First-principles data

With r2SCAN, we obtain for Ca2La in Cmcm a net magnetization of 0.3 μB/atom.
With optB88-vdW, we obtain for B2 AlCo a net magnetization of 0.0 μB/atom.
With r2SCAN+rVV10, we obtain for ZnPdF6 in R-3 a net magnetization of 0.0 μB/atom.
Calculations on SbAs3Te6 in No. 160 with r2SCAN+rVV10 yield a net magnetization of 0.0 μB/atom.
With r2SCAN, we obtain for Li2SiO3 in No. 36 a net magnetization of 0.0 μB/atom.
With r2SCAN, we obtain for Sc7Ge2Te2 in No. 44 a net magnetization of 0.0 μB/atom.
With r2SCAN, we obtain for TiCa4N4 in No. 2 a net magnetization of 0.0 μB/atom.
With r2SCAN+rVV10, we obtain for La4Te3 in No. 220 a net magnetization of 0.0 μB/atom.
Calculations on AuK4Cs5 in No. 87 with r2SCAN (remark: the magnetic order is undecided) yield a net magnetization of 0.1 μB/atom.
With r2SCAN+rVV10, we obtain for FeEr2Ge4 in No. 38 (remark: 4f moments left out) a net magnetization of 0.0 μB/atom.
With r2SCAN, we obtain for CuLi3F6 in No. 148 (remark: the magnetic order is undecided) a net magnetization of 0.0 μB/atom.
With r2SCAN, we obtain for Rh5BaP2 in No. 71 a net magnetization of 0.0 μB/atom.